First-principles data

Within r²SCAN, an interstitial oxygen impurity at the Σ3 (111)[1-10] symmetric tilt grain boundary in body-centered cubic molybdenum (GB area per O atom 0.17 nm², pulled perpendicular to the GB at 0 K with Poisson contraction suppressed, GBs spaced 14 Å apart in a 30-site bicrystal of minimum transverse size 4.5 Å, strain referred to the length L_0 of the pure bicrystal) is found to have a distance between the Mo-O neighbours that the load stretches most (at 0% strain) of 2.20 Å, a maximum void radius (center to nearest nucleus) at 0% strain of 1.9 Å, a maximum void radius (center to nearest nucleus) at 12% strain of 2.4 Å and a largest lateral slip between neighbouring atoms (at 12% strain) of 1.9 Å.